## glassy Ga₂O₃, O atom (bonded to 3 Ga; 3.95 Å from the defect) at interstitial H (charge -1; as H on metal; nearest metals Ga at 1.6 Å, Ga at 2.5 Å, Ga at 2.6 Å, Ga at 2.8 Å and Ga at 3.7 Å)
HSE06 on r2SCAN geometries results
remark: such values missed their lab check; a learned potential made the glass; usually not the lowest form at this charge; includes a lasting rearrangement of the glass
oxygen-17 quadrupolar coupling C_Q: 6.61 MHz

## amorphous InGaZnO4, O atom (bonded to 2 In, 1 Ga and 1 Zn; 2.60 Å from the defect) at an O vacancy holding two H (charge 0; as two H on metals; the missing O was bonded to 3 In and 1 Zn; nearest metals Zn at 1.9 Å, In at 2.2 Å, In at 2.2 Å, In at 2.3 Å and Zn at 3.0 Å)
HSE06 on r2SCAN geometries results
remark: such values missed their lab check; a learned potential made the glass; the sign means little, as η is near 1
oxygen-17 quadrupolar coupling C_Q: -3.13 MHz

## amorphous In-Ga-Zn oxide (In:Ga:Zn = 4:2:3), O atom (bonded to 3 In and 1 Zn; 3.63 Å from the defect) at an O vacancy holding one H (charge -1; as H on metal; the missing O was bonded to 1 In, 1 Ga and 2 Zn; nearest metals In at 1.4 Å, In at 2.1 Å, In at 2.1 Å, Zn at 3.0 Å and Ga at 3.4 Å)
r²SCAN results
remark: such values missed their lab check; a learned potential made the glass; metals trap two of the electrons, and in HSE06 such forms are almost never as stable as charge +1
oxygen-17 quadrupolar coupling C_Q: -2.39 MHz
η (EFG): 0.47

## a-GaZnO (Ga:Zn = 2:1), O atom (of a hydroxyl; neighbours Ga at 2.10 Å (which has 5 O), Ga at 2.10 Å (3 O), Ga at 2.13 Å (5 O); H at 1.010 Å; 1.01 Å from the defect) at interstitial H (charge -1; as a hydroxyl; nearest metals Ga at 2.4 Å, Ga at 2.4 Å, Ga at 2.5 Å, Ga at 2.5 Å and Ga at 2.6 Å)
HSE06 on r2SCAN geometries results
remark: such values missed their lab check; a learned potential made the glass; metals trap two of the electrons, and in HSE06 such forms are almost never as stable as charge +1
oxygen-17 quadrupolar coupling C_Q: -2.81 MHz
η (EFG): 0.66

## amorphous InGaZnO_x (In/Ga/Zn molar ratio 5/1/3), O atom (bonded to 2 In and 1 Ga; 2.89 Å from the defect) at an O vacancy holding one H (charge -1; as H on metal; the missing O was bonded to 1 Ga and 2 Zn; nearest metals In at 1.6 Å, In at 1.8 Å, Zn at 1.9 Å, Zn at 3.5 Å and In at 3.6 Å)
LAK on r2SCAN geometries results
remark: such values missed their lab check; a learned potential made the glass; it may ionize in a larger cell; metals trap two of the electrons, and in HSE06 such forms are almost never as stable as charge +1
oxygen-17 quadrupolar coupling C_Q: -3.21 MHz

## amorphous InGaZnO_x (In/Ga/Zn molar ratio 2/1/1), O atom (bonded to 1 In, 1 Ga and 1 Zn; 3.29 Å from the defect) at interstitial H (charge -1; as H on metal; nearest metals In at 1.7 Å, Zn at 2.3 Å, Ga at 3.0 Å, In at 3.4 Å and In at 3.4 Å)
LAK on r2SCAN geometries results
remark: such values missed their lab check; a learned potential made the glass; usually not the lowest form at this charge
oxygen-17 quadrupolar coupling C_Q: 4.77 MHz

## amorphous Ga-Zn oxide (Ga:Zn = 1:2), O atom (bonded to 2 Ga and 1 Zn at 1.88 to 2.03 Å), defect-free, quenched sample 2
HSE06 on r2SCAN geometries results
remark: such values missed their lab check; a learned potential made the glass
oxygen-17 quadrupolar coupling C_Q: 5.99 MHz

## amorphous In-Ga oxide (In:Ga = 2:1), O atom (bonded to 1 In and 2 Ga; 3.93 Å from the defect) at interstitial H (charge -1; as a hydroxyl; nearest metals In at 2.4 Å, In at 2.5 Å, In at 2.6 Å, Ga at 2.8 Å and In at 3.1 Å)
HSE06 on r2SCAN geometries results
remark: such values missed their lab check; a learned potential made the glass; the structure isn't a minimum in HSE06; it may ionize in a larger cell; metals trap two of the electrons, and in HSE06 such forms are almost never as stable as charge +1
oxygen-17 quadrupolar coupling C_Q: 4.33 MHz

## a-InZnO (In:Zn = 5:1), O atom (bonded to 3 In and 1 Zn; 3.89 Å from the defect) at an O vacancy holding one H (charge +1; as H on metal; the missing O was bonded to 4 In; nearest metals In at 2.2 Å, In at 2.3 Å, In at 2.5 Å, In at 2.7 Å and Zn at 2.9 Å)
HSE06 on r2SCAN geometries results
remark: such values missed their lab check; a learned potential made the glass
oxygen-17 quadrupolar coupling C_Q: 1.98 MHz

## a-InZnO (In:Zn = 1:1), O atom (bonded to 1 In and 2 Zn at 1.90 to 2.08 Å), defect-free, quenched sample 4
LAK on r2SCAN geometries results
remark: such values missed their lab check; a learned potential made the glass
oxygen-17 quadrupolar coupling C_Q: 3.89 MHz

## amorphous InGaZnO_x (In/Ga/Zn molar ratio 1/1/2), O atom (bonded to 1 In, 1 Ga and 2 Zn at 1.88 to 2.12 Å), defect-free, quenched sample 2
LAK on r2SCAN geometries results
remark: such values missed their lab check; a learned potential made the glass
oxygen-17 quadrupolar coupling C_Q: -2.37 MHz

## amorphous InGaZnO_x (In/Ga/Zn molar ratio 3/1/2), O atom (bonded to 2 In and 2 Zn at 2.01 to 2.31 Å), defect-free, quenched sample 6
LAK on r2SCAN geometries results
remark: such values missed their lab check; a learned potential made the glass
oxygen-17 quadrupolar coupling C_Q: -2.46 MHz